compound & method & remark & result \\
\hline
amorphous In-Zn-Sn-O (cation ratio In:Zn:Sn = 45:36:19) & r2SCAN+rVV10 & a learned potential made the glass; this method failed its lab check; its conductivities tend to be low & κ$_{AF}$(300 K) 0.792 W/(m·K); 300 K thermal diffusivity 0.307 mm²/s \\
amorphous Si-Mg-O-N (cation ratio Si:Mg = 81:19, N/(N+O) = 0.09) & r2SCAN+rVV10 & a learned potential made the glass & average Born effective charge of Mg 2.05 e; average Born effective charge of N -1.98 e; average Born effective charge of O -1.70 e; average Born effective charge of Si 3.21 e \\
amorphous Al62La31Sc7 oxide & r2SCAN+rVV10 & a learned potential made the glass; this method failed its lab check; its conductivities tend to be low & κ$_{AF}$(300 K) 0.900 W/(m·K); 300 K thermal diffusivity 0.400 mm²/s \\
amorphous C51H20Si16N13 at 2.572 g/cm³ & r2SCAN+rVV10 & a learned potential made the glass; the alloy has partly unmixed & 300 K min. thermal conductivity (Cahill-Pohl) 1.8 W/(m·K); glass-limit thermal conductivity from Cahill's formula for T ≫ Θ$_{D}$ 3.1 W/(m·K); longitudinal wave velocity 10.6 km/s; shear-wave velocity V$_{S}$ 6.02 km/s \\
amorphous silicon strontium oxide (Sr/(Si+Sr) = 0.23) & r2SCAN+rVV10 & a learned potential made the glass; the cells have voids & ρ 2.85 g/cm3 \\
amorphous SiAlZrO$_{x}$ (Si:Al:Zr = 52:25:23) & r2SCAN+rVV10 & a learned potential made the glass; this method failed its lab check; its conductivities tend to be low & κ$_{AF}$(100 K) 0.423 W/(m·K); κ$_{AF}$(150 K) 0.584 W/(m·K); κ$_{AF}$(200 K) 0.695 W/(m·K); κ$_{AF}$(250 K) 0.775 W/(m·K); κ$_{AF}$(400 K) 0.916 W/(m·K); κ$_{AF}$(500 K) 0.966 W/(m·K) \\
amorphous SiKNaO$_{x}$ (Si:K:Na = 61:30:9) & r2SCAN+rVV10 & a learned potential made the glass & ρ 2.28 g/cm3 \\
amorphous Si$_{0.253}$C$_{0.747}$:H (9 at.% H, ρ = 2.766 g/cm³) & r2SCAN+rVV10 & a learned potential made the glass & Young's modulus (Y) 276.235 GPa; average atomic coordination 3.637; mean nearest-neighbour bond distance 1.722 Å; ΔE$_{f}$ 0.482 eV per atom; P 8.744 GPa \\